When Cl on Se's site in AgInP2Se6 (P-31c) (in the growth that favours it most) is calculated with r2SCAN+rVV10 with HSE06 band edges, the formation energy E_f of the defect with charge +1 for a Fermi level at the top of the valence band is 0.23 eV and the formation energy E_f of the defect with charge -1 for a Fermi level at the top of the valence band is 1.93 eV.
We ran DFT-HSE06 on Ta_i migration in rutile germanium dioxide (q = +3) and found that its [0 0 1] migration barrier is 2.96 eV.
When the (1 0 0) face of rocksalt zirconium carbide (Fm-3m, No. 225) (terminated by ZrC over ZrC) is calculated with DFT-r2SCAN, the perpendicular relaxation of the outermost zirconium atoms away from the slab's central plane is -0.09 Å and the perpendicular relaxation of the outermost carbon atoms away from the slab's central plane is -0.02 Å.
When the Ga_Sn defect in tetragonal copper aluminum tin selenide CuAlSnSe4 (I-4, No. 82) (in the growth that favours it most) is calculated with r2SCAN+rVV10 with HSE06 band edges, the formation energy ΔEf with the Fermi level at the center of the bandgap is 0.06 eV.
We ran r2SCAN+rVV10 with HSE06 band edges on the V_Te defect in tetragonal AgInGeTe4 (I-4, No. 82) and found that its luminescence band width at room temperature for capture of a hole by the defect with charge -1 is 0.23 eV.
We ran DFT-r2SCAN on the (0001) face of trigonal Fe-Al compound Fe7Al2 (P-3m1, No. 164) (terminated by a half-occupied layer of Fe over Fe and Fe and, on the other side, terminated by a half-occupied layer of Fe over Al) and found that its γ_avg is 2.52 J m⁻² and its average isotropic surface stress (positive = tensile) is 1.6 N/m.
We ran DFT-r2SCAN on the (0001) surface of C14 Laves phase TiFe2 (P63/mmc) (ending in 3 Fe over Ti) and found that its workfunction is 4.57 eV.
When the (1 1 1) face of orthorhombic yttrium zinc germanide Y2Zn3Ge (Fmmm, No. 69) (terminated by 2 Zn over 2 Y) is calculated with DFT-r2SCAN, the perpendicular relaxation of the outermost zinc atoms away from the slab's central plane is -0.20 Å.
We ran DFT-r2SCAN on the (1 0 1) face of tetragonal lanthanum palladium germanide LaPd2Ge2 (I4/mmm, No. 139) (terminated by La over Pd) and found that its workfunction is 2.17 eV.
We ran r2SCAN with HSE06 band edges on S vacancy in Mg2HgCdS4 (I-42m) (in the growth that favours it most) (remark: further charges may be stable) and found that its formation energy ΔEf with the Fermi level at the center of the bandgap is 2.12 eV.
We ran r2SCAN+U on the (100) surface of CrVAsO6 (P42nm) (ending in 3 O over CrVAs) and found that its perpendicular relaxation of the outermost oxygen atoms away from the slab's central plane is 0.08 Å.
When the (1 0 1) face of tetragonal Fe-Pd compound FePd3 (I4/mmm, No. 139) (terminated by a half-occupied layer of Fe over Pd) is calculated with DFT-r2SCAN, the perpendicular relaxation of the outermost iron atoms away from the slab's central plane is -0.35 Å.
We ran r2SCAN+rVV10 with HSE06 band edges on Br on Se's site in RbAgSe4 (P212121) (site 4a at 0.19 0.86 0.1, in the growth that favours it most) and found that its formation energy E_f of the defect with charge +1 for a Fermi level at the top of the valence band is 0.59 eV, its formation energy E_f of the defect with charge 0 for a Fermi level at the top of the valence band is 1.27 eV and its formation energy E_f of the defect with charge -1 for a Fermi level at the top of the valence band is 2.25 eV.
We ran r2SCAN+rVV10 on the V_Se^× defect in monoclinic barium calcium tin selenide Ba2CaSnSe4 (P2/m, No. 10) (site 2n at 0.27 0.5 0.25, Se-rich) and found that its energy of formation is 3.75 eV.
When the Li_Ag defect in monoclinic silver tetrachloroaurate (C2/c, No. 15) is calculated with r2SCAN+rVV10 with HSE06 band edges, the emission FWHM at room temperature for electron capture in charge state +1 is 0.35 eV.
We ran r2SCAN+U on the (01-12) face of rhombohedral barium nickel oxide Ba6Ni5O15 (R32, No. 155) (terminated by O over Ni) and found that its perpendicular relaxation of the outermost oxygen atoms away from the slab's central plane is -0.10 Å.
When the Al_Be defect in orthorhombic cadmium beryllium oxide Cd2BeO3 (Cmc2_1, No. 36) (in the growth that favours it most) is calculated with r2SCAN with HSE06 band edges (remark: further charges may be stable; Its formation energy is below zero at every Fermi level, so either the crystal takes up this defect in bulk, or a competing phase that would limit it isn't listed), the formation energy ΔEf with the Fermi level at the center of the bandgap is -1.45 eV.
We ran r2SCAN with HSE06 band edges on the P_Si defect in orthorhombic barium orthosilicate (in the growth that favours it most) (remark: further charges may be stable) and found that its formation energy E_f of the defect with charge +1 for a Fermi level at the top of the valence band is -4.15 eV and its formation energy E_f of the defect with charge -1 for a Fermi level at the top of the valence band is 6.50 eV.
When the (10-11) face of rhombohedral ordered Hf0.75Ti0.25N (R-3m, No. 166) (terminated by Hf over N and N) is calculated with DFT-r2SCAN, the workfunction is 4.07 eV.
We ran DFT-r2SCAN on the (1 1 1) face of cubic cobalt nickel silicide CoNi3Si8 (Pm-3m, No. 221) (terminated by 4 Si over CoNi3) and found that its surface formation energy is 1.30 J m⁻².
We ran r2SCAN+U on the (0 1 1) face of pauflerite (vanadyl sulfate) (terminated by a half-occupied layer of O over S, a half-occupied layer of O and 2 O) and found that its local magnetic moment of the topmost V atoms is 0.73 μB.
We ran DFT-HSE06 on the (1 1 0) face of monoclinic silver copper indium fluoride AgCuInF6 (C2/c, No. 15) (terminated by CuF2 (out of CuInF3) over F, InF (out of CuInF3) and Ag2F4, from the bulk band edges) and found that its VBM depth below vacuum is 6.23 eV.
We ran DFT-r2SCAN on a dilute In impurity in tetragonal niobium arsenide (I4_1md, No. 109) (remark: it replaces As) and found that its enthalpy of solution at saturation is 2.13 eV and its change in volume on solute incorporation is 7.8 Å³ per solute atom.
We ran DFT-r2SCAN on a substitutionally disordered alloy of Ti0.75Re0.25 (P6_3/mmc, No. 194) (remark: The cell didn't keep the structure that is given, since the atoms of one kind of site moved 0.41 Å together, its atoms lie 0.40 Å (rms) from their sites and it was strained by 11%, so its values are those of a distorted form) and found that its enthalpy of formation is -0.19 eV per atom.